Calculated properties

r2SCAN meta-GGA gives TiMnCo₂Ir₂Ga₂ (P4̄m2) a reflectivity at 450 nm of 54 %, a reflectivity at 550 nm of 52 %, a reflectivity at 633 nm of 50 % and a reflectivity at 650 nm of 50 %.

r2SCAN meta-GGA gives Cr₂GaN MAX phase a reflectivity at 450 nm of 47 %, a reflectivity at 550 nm of 47 %, a reflectivity at 633 nm of 54 % and a reflectivity at 650 nm of 56 %.

r2SCAN meta-GGA predicts that CaPd₄In₂Al (R3̄m) has a reflectivity at 450 nm of 35 %, a reflectivity at 550 nm of 60 %, a reflectivity at 633 nm of 69 % and a reflectivity at 650 nm of 70 %.

r2SCAN meta-GGA gives Ta6RuRh5 (Immm) a reflectivity at 450 nm of 57 %, a reflectivity at 550 nm of 57 %, a reflectivity at 633 nm of 51 % and a reflectivity at 650 nm of 50 %.

r2SCAN+rVV10 predicts that NbTeSe₄ (C2/c) has a reflectivity at 450 nm of 41 %, a reflectivity at 550 nm of 45 %, a reflectivity at 633 nm of 46 % and a reflectivity at 650 nm of 47 %.

r2SCAN meta-GGA gives Y₄IrGe₈ (Pmm2) a reflectivity at 450 nm of 46 %, a reflectivity at 550 nm of 46 %, a reflectivity at 633 nm of 48 % and a reflectivity at 650 nm of 49 %.

r2SCAN meta-GGA gives Mg2NiIn (P4/mmm) a reflectivity at 450 nm of 73 %, a reflectivity at 550 nm of 63 %, a reflectivity at 633 nm of 70 % and a reflectivity at 650 nm of 71 %.

r2SCAN meta-GGA gives YbFe2P2 (I4/mmm) a reflectivity at 450 nm of 42 %, a reflectivity at 550 nm of 44 %, a reflectivity at 633 nm of 47 % and a reflectivity at 650 nm of 47 %.

r2SCAN meta-GGA predicts that Zr₃Cu₂Zn (Fd3̄m) has a reflectivity at 450 nm of 52 %, a reflectivity at 550 nm of 64 %, a reflectivity at 633 nm of 63 % and a reflectivity at 650 nm of 62 %.

r2SCAN meta-GGA predicts that Zr₃SnO (Cmcm) has a reflectivity at 450 nm of 47 %, a reflectivity at 550 nm of 51 %, a reflectivity at 633 nm of 51 % and a reflectivity at 650 nm of 51 %.

r2SCAN meta-GGA gives Ca₃Co₄Si₄ (I4̄3m) a reflectivity at 450 nm of 40 %, a reflectivity at 550 nm of 44 %, a reflectivity at 633 nm of 43 % and a reflectivity at 650 nm of 43 %.

r2SCAN meta-GGA predicts that HfAgZn₂ (Cmcm) has a reflectivity at 450 nm of 54 %, a reflectivity at 550 nm of 55 %, a reflectivity at 633 nm of 53 % and a reflectivity at 650 nm of 53 %.

r2SCAN meta-GGA gives Sr₃Ir₃Ga₈ (Immm) a reflectivity at 450 nm of 50 %, a reflectivity at 550 nm of 49 %, a reflectivity at 633 nm of 51 % and a reflectivity at 650 nm of 52 %.

r2SCAN meta-GGA gives LaPd₅ (P6/mmm) a reflectivity at 450 nm of 56 %, a reflectivity at 550 nm of 59 %, a reflectivity at 633 nm of 59 % and a reflectivity at 650 nm of 59 %.

r2SCAN meta-GGA gives Hf₄Rh₇Sn₆ (Im3̄m) a reflectivity at 450 nm of 50 %, a reflectivity at 550 nm of 55 %, a reflectivity at 633 nm of 55 % and a reflectivity at 650 nm of 54 %.

r2SCAN meta-GGA predicts that Sr2Pt4Ge3Si (P-4m2) has a reflectivity at 450 nm of 44 %, a reflectivity at 550 nm of 60 %, a reflectivity at 633 nm of 68 % and a reflectivity at 650 nm of 68 %.